According to HSE, a Ge substitutional on Al adjacent to a Ge substitutional on Al in AlN has a binding energy (Ge$_{\mathrm{Al}}^{1+}$ + Ge$_{\mathrm{Al}}^{1+}$ ⇌ (Ge$_{\mathrm{Al}}$-Ge$_{\mathrm{Al}}$)$^{2+}$, positive if bound) of -0.57 eV and a binding energy (Ge$_{\mathrm{Al}}^{1-}$ + Ge$_{\mathrm{Al}}^{1+}$ ⇌ (Ge$_{\mathrm{Al}}$-Ge$_{\mathrm{Al}}$)$^{0}$, positive if bound) of 0.71 eV.
According to HSE, a Ca substitutional on Zr adjacent to a Ge substitutional on Zr in baddeleyite (ZrO$_{2}$) (remark: the host may rearrange around Ca_Zr–Ge_Zr(0); the host may rearrange around Ca_Zr(0)) has a binding energy (Ca$_{\mathrm{Zr}}^{0}$ + Ge$_{\mathrm{Zr}}^{0}$ ⇌ (Ca$_{\mathrm{Zr}}$-Ge$_{\mathrm{Zr}}$)$^{0}$, positive if bound) of 0.93 eV.
According to PBE0, O on F's site next to interstitial F in CaF2 in Fm-3m (remark: the host may rearrange around O_F(+1)) has a binding energy (O$_{\mathrm{F}}^{1+}$ + F$_{\mathrm{i}}^{1-}$ ⇌ (O$_{\mathrm{F}}$-F$_{\mathrm{i}}$)$^{0}$, positive if bound) of 1.88 eV.
According to HSE, a Mg substitutional on Ga adjacent to a S substitutional on N in GaN has a binding energy (Mg$_{\mathrm{Ga}}^{1-}$ + S$_{\mathrm{N}}^{1+}$ ⇌ (Mg$_{\mathrm{Ga}}$-S$_{\mathrm{N}}$)$^{0}$, positive if bound) of 0.64 eV.